Crystal  Symmetry  System  Functional  Result
RuCuAl4  Cmmm  -1% biaxial strain in the (100) plane  LDA  distance from Cu to its farthest first-shell neighbor 3.133 Å; strain perpendicular to the (100) plane 0.935 %
CuC5N3H4S  P21  -1% biaxial strain in the (001) plane  PBE+D3(BJ)  distance from Cu to its farthest first-shell neighbor 1.981 Å; strain perpendicular to the (001) plane 1.255 %
Re2FeCu  Pmm2  -  PBE  distance from Cu to its farthest first-shell neighbor 2.716 Å
CuAl7  C2/m  at 6 GPa  PBEsol  distance from Cu to its farthest first-shell neighbor 2.752 Å; ΔV/V -5.630 %